Calculated properties

crystal; case; theory; remark; net s spin on the atom (in its PAW sphere) [electrons]; net p spin on the atom (in its PAW sphere) [electrons]; net d spin on the atom (in its PAW sphere) [electrons]
amorphous mixed oxide of indium, gallium and zinc in the atomic proportions 5:1:6; "In atom (neighbours O at 2.04, 2.10, 2.13, 2.15 and 2.28 Å; nearest metal Zn at 2.91 Å; 2.52 Å from the defect) at interstitial H (charge 0; as H on metal; nearest metals Zn at 1.7 Å, In at 2.5 Å, Zn at 3.1 Å, In at 3.1 Å and In at 3.3 Å)"; HSE06 on r2SCAN geometries; "a learned potential made the glass; the structure isn't a minimum in HSE06; this form is never the stable one in HSE06"; -0.004; 0.001; 0.005
amorphous Ga-Zn oxide (Ga:Zn = 1:1); "Ga atom (neighbours O at 1.87, 1.89 and 1.89 Å; nearest metal Zn at 3.07 Å; 1.91 Å from the defect) with the most spin in its sphere at an O vacancy holding one H (charge 0; as H on metal; the missing O was bonded to 2 Ga and 1 Zn; nearest metals Ga at 1.9 Å, Ga at 1.9 Å, Zn at 2.0 Å, Ga at 3.6 Å and Ga at 3.6 Å)"; r2SCAN meta-GGA; "a learned potential made the glass; it may ionize in a larger cell; this form is never the stable one in HSE06"; 0.173; 0.107; 0.002